Calculated properties

We ran DFT-HSE06 on S1 Se1 Sn4 Te4 (P2/m) and found that its DOS near EF (about ±0.4 eV) is 0.375 states/eV per atom.
We ran DFT-r2SCAN on Ba1 Cu3 O5 Sr1 (Amm2) (under biaxial strain of -2% in the (001) plane) and found that its lowest optical-branch frequency at the BZ center (negative for an imaginary mode) is 59.36 cm^-1.
We ran MACE-MPA-0 (machine-learned potential) on RbLaTl2Br6 (R3) and found that its atomic volume is 44.7 Å³/atom.
We ran DFT-r2SCAN on Cu1 Ni1 Ru1 Ta1 (Pmmm) (-2.4% biaxial (001) strain at constant perpendicular cell length) and found that its theoretical bandgap is 0.00 eV.
We ran DFT-PBEsol on La4PAsSb2 (P2/m) (remark: without LO-TO splitting) and found that its top zone-centre optical mode is 207 cm^-1.
When ScAlGa (I4/mmm) is calculated with DFT-r2SCAN, the phonon-induced electrical resistivity parallel to the basal plane at room temperature is 17.75 μΩ cm, the phonon-limited electrical resistivity ρc at room temperature is 20.30 μΩ cm, the electron-phonon coupling constant λ is 0.301 and the conduction-electron mean free path at room temperature is 8.360 nm.
In the lab, ZnSe (wurtzite, P63mc) at ambient pressure shows a = 3.98, c = 6.53 Å and a density of 5.26 g/cm³ (300 K). When wurtzite ZnSe (P6₃mc) (at 1 gigapascals) is calculated with DFT-PBEsol, the lattice constant a is 3.960 angstrom, the cell length c is 6.510 angstrom, the density is 5.424 g/cm3, the mean nearest-neighbor separation is 2.429 angstrom, the distance from zinc to the closest atom in its first coordination shell is 2.429 angstrom and the distance from Zn to its farthest first-shell neighbor is 2.433 angstrom.
We ran DFT-HSE06 on Ni1 Pd8 Ru1 V2 (C2/m) (+2.4% uniaxial strain parallel to [010]) and found that its atomic volume is 14.0 Å³/atom.
When Al6 Ga1 In1 N8 (P3m1) is calculated with DFT-PBEsol, the electron effective mass m* is 0.37 m_0.
When ordered Mg₀.₄Zn₀.₆Te (I4̄m2) (-0.75% uniaxial strain parallel to [110]) is calculated with DFT-PBEsol, the lowest optical-branch frequency at the BZ center (negative for an imaginary mode) is 31.19 cm^-1, the ε∞ (isotropic average) is 7.514 and the orientationally averaged refractive index in the long-wavelength limit is 2.741.
We ran DFT-r2SCAN on Mo1 Nb3 Ru2 (P4/mmm) (remark: without LO-TO splitting) and found that its top zone-centre optical mode is 251 cm^-1.
We ran HSE03+SOC on scheelite-type BaWO4 (I41/a) (at 6 GPa) and found that its theoretical Eg (direct) is 6.088 eV.